DFT results

Task: estimate the GGA-PBEsol result for TaNbIn2Se4 [P-6m2].
Answer: density of states within about 0.4 eV of the Fermi level 0.384 states/eV per atom

Q: What does r²SCAN give for HfVO4 [#26]?
A: The density of states within about 0.4 eV of the Fermi level is 0.141 states/eV per atom, the spin polarisation near the Fermi level is 98.22 % and the largest spin moment on one atom is 1.061 μB.

Q: What does GGA-PBE give for Zr3Ta5C8 [#166] (+1.6% uniaxial deformation along [0001])?
A: The density of states within about 0.4 eV of the Fermi level is 0.282 states/eV per atom.

Task: estimate the GGA-PBE result for Co4Cu3Al7 [#156] (+1.6% [11-20] uniaxial strain, lateral dimensions fixed).
Answer: density of states within about 0.4 eV of the Fermi level 0.638 states/eV per atom, spin polarisation near the Fermi level -32.14 %, largest spin moment on one atom 1.205 μB, energy relative to the unstrained cell 1.877 meV/atom and uniaxial stress, positive in tension 2.749 GPa

Q: What does r²SCAN give for Hf2ZrNbO8 [#38] (remark: doubtful)?
A: The density of states within about 0.4 eV of the Fermi level is 0.304 states/eV per atom.

Task: estimate the r²SCAN result for NbSiC2 [#156].
Answer: density of states within about 0.4 eV of the Fermi level 0.201 states/eV per atom

Task: estimate the GGA-PBE result for Al6NP3Sb2 [#156] (at p = 1.5 GPa).
Answer: density of states within about 0.4 eV of the Fermi level 0.101 states/eV per atom

Task: estimate the GGA-PBEsol result for GaB12C2 [#166] (+1.2% uniaxial deformation along [0001]) (remark: doubtful: the average over energy may be far from the value at the Fermi level itself, and can even change the other way).
Answer: density of states within about 0.4 eV of the Fermi level 0.127 states/eV per atom

Task: estimate the GGA-PBEsol result for AgAuTe [#70].
Answer: density of states within about 0.4 eV of the Fermi level 0.101 states/eV per atom

Q: What does r²SCAN give for Sr2FeO3F [#129] (magnetic ordering: ferromagnetic) (remark: doubtful)?
A: The density of states within about 0.4 eV of the Fermi level is 0.141 states/eV per atom and the spin polarisation near the Fermi level is -52.92 %.

Q: What does r2SCAN+D3(BJ) give for TaMo2ReS8 [#25] (biaxially strained by -1.5% in the (010) plane, cell otherwise fixed)?
A: The density of states within about 0.4 eV of the Fermi level is 0.385 states/eV per atom, the energy relative to the unstrained cell is 7.203 meV/atom and the mean in-plane stress, positive in tension is -4.140 GPa.

Q: What does DFT-LDA give for Sb4Ga3AlN8 [#156]?
A: The density of states within about 0.4 eV of the Fermi level is 0.261 states/eV per atom.

Q: What does GGA-PBE give for Zn3O4 [#227]?
A: The density of states within about 0.4 eV of the Fermi level is 0.814 states/eV per atom.

Q: What does GGA-PBEsol give for Pt8GeSi7 [#6] (+3% (100) biaxial strain)?
A: The density of states within about 0.4 eV of the Fermi level is 0.289 states/eV per atom, the energy relative to the unstrained cell is 22.70 meV/atom and the mean in-plane stress, positive in tension is 7.793 GPa.

Q: What does r²SCAN give for VWO5 [#31] (-1.2% (001) biaxial strain)?
A: The density of states within about 0.4 eV of the Fermi level is 0.128 states/eV per atom, the spin polarisation near the Fermi level is 76.79 %, the largest spin moment on one atom is 0.913 μB, the energy relative to the unstrained cell is 3.359 meV/atom and the mean in-plane stress, positive in tension is -3.173 GPa.

Task: estimate the DFT-LDA result for MnCoP [#62] (-2.25% (001) biaxial strain).
Answer: density of states within about 0.4 eV of the Fermi level 0.490 states/eV per atom, spin polarisation near the Fermi level -21.38 % and largest spin moment on one atom 2.849 μB